Simulation summary

Formula & Symmetry & System & Functional & Remark & A$_{iso}$(⁶⁹Ga) [MHz] & Anisotropic part (A∥ − a$_{iso}$)/2 of the ⁶⁹Ga hyperfine interaction [MHz] \\
\hline
zinc-blende GaAs & F-43m & Ir on Ga's site, charge 0, spin 1, about Cs symmetry, nucleus: Ga with 4 As at 2.45 to 2.47 Å, 4.04 Å from the atom with the most spin, mean of 3 alike & PBEsol on HSE06 geometries & the ground state is unsure; the isotropic part lacks core polarization & 88.0 & 2.92 \\
monoclinic gallium sesquioxide & - & complex formed by a Zn atom occupying a Ga lattice site and the H interstitial, charge +1, spin 1/2, on the Ga site with 4 O at a mean 1.84 Å, about C1 symmetry, nucleus: Ga with 4 O at 1.81 to 1.91 Å, 1.91 Å from the atom with the most spin & PBEsol on HSE06 geometries & the isotropic part lacks core polarization & -53.9 & -1.22 \\
alpha-gallium mononitride & - & complex formed by a Mn atom occupying a Ga lattice site and the F interstitial, charge +2, spin 1/2, about Cs symmetry, nucleus: Ga with 4 N at 1.93 to 2.04 Å, 3.24 Å from the atom with the most spin, mean of 2 alike & PBEsol on HSE06 geometries & may be spin-contaminated; the isotropic part lacks core polarization & 42.8 & 2.75 \\
cubic gallium monophosphide & - & complex formed by a Cd atom occupying a Ga lattice site and a vacant P site, charge +1, spin 1/2, about Cs symmetry, nucleus: Ga with 4 P at 2.36 to 2.39 Å, 3.68 Å from the atom with the most spin, mean of 2 alike, the lower in isotropic coupling's size of 2 such & PBEsol on HSE06 geometries & this charge is never the stable one; the isotropic part lacks core polarization & 13.9 & 1.93 \\